Simulation summary

At the r2SCAN level, a Zr_V center in VCr₂AlB₄ (Pmmm) (1 in 4) shows a DOS within ~0.4 eV of E_F of 0.363 states/eV per atom.

According to PET-OMat-S (machine-learned potential), Hf₃Se₄ (C2/m) has a formation enthalpy of -1.18 eV per atom.

According to optB86b-vdW, Ba₂CuGa₃Ge₄ (P4̄m2) (remark: doubtful: it includes the strain energy of another functional's geometry) has a formation enthalpy of -0.42 eV per atom.

According to LC-ωPBE, Sr₄Zr₄O₁₁ (P1) has a calculated energy of the lowest unoccupied state relative to the highest occupied state of 6.237 eV.

At the LDA level, a Ni_Al center in BaCaCuAl (R3m) (1 in 7) (remark: doubtful: it includes the strain energy of another functional's geometry) shows a substitution energy E_sub of 0.40 eV.

According to PET-OMAD-S (machine-learned potential), Li₂BaAsP (Fmm2) has an average volume per atom of 20.4 Å^3/atom.

At the PET-OMat-S (machine-learned potential) level, the (101) Hf₅MnFe₄ surface (P4/mmm) (12.2 Å film) shows a surface energy per unit area of 2.52 J m-2.

According to r2SCAN, Ti4Pt4AlInSb2 (I-4) has a hole eff. mass (directional harmonic avg.) of 0.851 m0, a median optical transition energy of 2.685 eV and an alloy formation enthalpy from the I4̄2d parent compounds Ti₂Pt₂InSb and Ti₂Pt₂AlSb of -1.701 meV atom⁻¹.

At the HSE06 level, Ba₂Sr₄TiO₈ (I4/mmm) shows a m_e* of 0.59 m0.

According to PBEsol, the (101̄0) Y₃NiGa₃Si₂ surface (P6̄2m) (5.9 Å film) has a surface energy per unit area of 1.28 J m-2.

At the r2SCAN level, the (010) surface of MgLa2Pt2Al3 (Cm) (4.3 Å film) shows a WF of 3.41 eV.

According to PBEsol, CuGa₂PS₂ (I4̄m2) has a G_H of 41.47 GPa, a VRH Young's modulus of 107.2 GPa, a single-crystal elastic constant C11 of 153.8 GPa, a single-crystal elastic constant C12 of 37.88 GPa, a single-crystal elastic constant C13 of 67.97 GPa and a single-crystal elastic constant C33 of 121.4 GPa.

At the TM level, a Mn_P center in AgCu₂PS₄ (Pmn2₁) (1 in 4) shows a calculated energy of the lowest unoccupied state relative to the highest occupied state of 0.246 eV.

According to mBEEF, the (110) ScPt₂Si surface (Cmcm) (3.4 Å film) has a WF of 2.96 eV.

At the r2SCAN level, a Cd_Ge center in Fe₂CoGe (F4̄3m) (1 in 8) shows a DOS within ~0.4 eV of E_F of 0.633 states/eV per atom, a spin polarisation near the Fermi level of -35.16 %, a total magnetization of the cell of 46.66 Bohr magnetons and a max. atomic spin moment m_s of 2.791 Bohr magnetons.

At the r2SCAN level, the (100) surface of BaAuSn3 (I4mm) (10.0 Å film) shows an average nearest-neighbor distance of 2.923 angstrom, an extent of the slab's atomic coordinates along the surface normal of 7.906 angstrom and a minimum atomic pair distance r_min of 2.676 angstrom.